Within r2SCAN+rVV10, the GeH4 adsorption complex on clean Pd(111) (coverage 0.95 per nm², reacted: split into GeH (on Pd) and 3 × H (on Pd), 3 Ge-H bonds opened) is found to have a non-local van der Waals contribution to the adsorption energy of -0.36 eV.